First-principles data

ωB97X-D3(BJ) predicts that the gas-phase oxidative addition NbHCp2 + HCl → NbH2Cp2Cl has an atomic charge of Nb in the first reactant from Hirshfeld population analysis of 0.39 e, a length of the reacting Cl–H bond in the second reactant of 1.28 Å, a Mayer bond order of the reacting Cl-H bond in the second reactant of 0.99 and a Hirshfeld charge of the chlorine atom in the second reactant of -0.13 e.